Formula & System & Functional & Remark & Result \\
\hline
OH-terminated amorphous SiO2 (4.1 OH nm⁻²) & reaction [C4H9O3P]H* + MoO2Cl2 → [C4H9O3P]MoO2Cl* + HCl at a full inhibitor layer of butylphosphonic acid (bound by BuPO3H2 + OH* → PC4H10O3* + H2O; 3.4 per nm²), surface cell area 1.45 nm² & r2SCAN+rVV10 & one patch of a glass that a learned potential made; the slab has a lower form & Bader net atomic charge of the reacting H at the saddle point 0.52 e; Bader net atomic charge of the reacting O at the saddle point -1.49 e; Bader net atomic charge of the reacting Mo at the saddle point 2.62 e; Bader net atomic charge of the reacting Cl at the saddle point -0.55 e \\
a-Si3N4 with an areal density of 4.3 per nm² for NH2 and 4.3 per nm² for NH & reaction N-H* + WF6 → N-WF5* + HF at a full inhibitor layer of acetic acid (bound by AcOH + NH2* → C2H3O2* + NH3; 4.3 per nm²), less one molecule per cell,, surface cell area 1.16 nm² & r2SCAN+rVV10 & one patch of a glass that a learned potential made; the slab has a lower form & Bader net atomic charge of the reacting H at the saddle point 0.64 e; Bader net atomic charge of the reacting W at the saddle point 3.35 e; Bader net atomic charge of the reacting F at the saddle point -0.71 e \\